[MS1] NaGaGeO4 in I-4: formation energy = -1.91 eV/atom
[r²SCAN] Hf4CN in Cmmm: electron-phonon coupling constant λ = 0.368, electrons' mean free path at 300 K = 6.294 nm
[PET-MAD-S 1.6 (machine-learned potential)] Cs2ZnF4 in I4/mmm: volume = 18.8 Å³/atom
[PBEsol] MgScIrCu in F-43m: theoretical band gap = 0.00 eV
[PBEsol] ZrNi2Si2 in I4/mmm, cell parameters taken from TaNi2Si2 (remark: without LO-TO splitting): highest zone-center phonon = 534 cm-1
[PBEsol] ZnIn2SnN4 in Pmm2: bulk modulus = 137 GPa
[LDA] CuHfN2 in P3m1: density of states within about 0.2 eV of the Fermi level = 0.858 states/eV per atom, mean Fermi velocity = 2.647 10⁵ m/s
[PET-OMAD-S (machine-learned potential)] Ag3AsO4 in P-43n, +3% isotropic strain within the (001) plane (remark: without LO-TO splitting): highest zone-center phonon = 728 cm-1
[PBEsol] Fe2Pt3Mn in C2/m (remark: not the ground state): density of states within about 0.2 eV of the Fermi level = 0.802 states/eV per atom, spin polarisation near the Fermi level = -3.20 %, shear modulus (Hill average) = 98.46 GPa, Young's modulus (Hill average) = 254.7 GPa, largest spin moment on one atom = 3.448 μB, Poisson's ratio (Hill average) = 0.293
[HSE06+BSE] Li3MoO3F3 in R3, at 3 gigapascals: binding energy of the lowest direct exciton = 2.881 eV, energy of the lowest bright exciton = 4.159 eV, refractive index at 589 nm with excitons = 1.816
[PET-OMat-S (machine-learned potential)] RuIrNi2Si8 in P4/mmm: lowest optical phonon at the zone centre (negative if imaginary) = 109.1 cm⁻¹
[PBEsol] SrLaAuSTe2 in Cmcm, -1.6% isotropic strain within the (001) plane (remark: doubtful): static dielectric constant = 17.9